DFT results

r2SCAN + T-matrix run on carbon (C) [Fd-3m, cubic], iron interstitial defect, charge-neutral, N↑ − N↓ = 2 (remark: not checked against measurements; leaves out scattering by the defect's spin or reorientation) finished: ν_res, lowest resonant scattering frequency of phonons, sharp or broad, from phase shifts = 7.4 THz
PBEsol (partly with r2SCAN force constants) + T-matrix run on 4H-carborundum [P6_3mc, hexagonal], nitrogen interstitial defect, 4H, q = -1 (remark: not checked against measurements; the defect's scattering is probably a little low; a charged defect's resonance can depend on the cell's size; from a small supercell, whose images affect the defect strongly) finished: ν_res, lowest resonant scattering frequency of phonons, sharp or broad, from phase shifts = 3.8 THz
HSE06 (partly with r2SCAN force constants) + T-matrix run on B4 zinc monoxide, arsenic incorporated on the oxygen sublattice, electrically neutral, paramagnetic with 1 unpaired e⁻ (remark: not checked against measurements; leaves out scattering by the defect's spin or reorientation) finished: ν_res, lowest resonant scattering frequency of phonons, sharp or broad, from phase shifts = 1.9 THz
HSE06 (partly with r2SCAN force constants) + T-matrix run on IGZO (ZnInGaO4) [R3m, rhombohedral], O vacancy, neutral defect at the Zn1In3-coordinated O site, ordered configuration (remark: not checked against measurements; the real, disordered material conducts heat much less well; a lower structure may have been missed; this charge state may not be the stable one) finished: ν_res, lowest resonant scattering frequency of phonons, sharp or broad, from phase shifts = 1.7 THz
PBEsol (partly with r2SCAN force constants) + T-matrix run on MgO [Fm-3m], Pd on Mg's site, neutral, 2 unpaired electrons (remark: not checked against measurements; leaves out scattering by the defect's spin or reorientation) finished: ν_res, lowest resonant scattering frequency of phonons, sharp or broad, from phase shifts = 4.8 THz
r2SCAN + T-matrix run on β-trisilicon tetranitride, magnesium incorporated on the silicon sublattice, net charge -2 e (remark: not checked against measurements; the defect's scattering is probably a little low; a charged defect's resonance can depend on the cell's size; this method makes the pure crystal's conductivity far too high) finished: ν_res, lowest resonant scattering frequency of phonons, sharp or broad, from phase shifts = 6.7 THz
r2SCAN + T-matrix run on bixbyite indium sesquioxide, phosphorus incorporated on the indium sublattice, C2 site of the In sublattice, net charge +2 (remark: not checked against measurements; the defect's scattering is probably a little low; a charged defect's resonance can depend on the cell's size) finished: ν_res, lowest resonant scattering frequency of phonons, sharp or broad, from phase shifts = 2.1 THz
r2SCAN + T-matrix run on diamond-cubic germanium, substitutional tellurium, net charge +2 e (remark: not checked against measurements) finished: ν_res, lowest resonant scattering frequency of phonons, sharp or broad, from phase shifts = 5.0 THz